First-principles data

According to HSE06 on r²SCAN geometries, a Zn atom (bonded to 4 O; 2.70 Å from the defect) (the higher in coupling of 2 such) at interstitial H (charge +1; as a hydroxyl; nearest metals Zn at 2.7 Å, Zn at 2.7 Å, Zn at 2.7 Å, Zn at 3.5 Å and In at 3.8 Å) in low-density a-InGaZnO4 model with ρ = 5.24 g·cm⁻³ (remark: such values missed their lab check; a learned potential made the glass) has a ⁶⁷Zn quadrupole coupling C_Q (eQV_zz/h) of 38.6 MHz.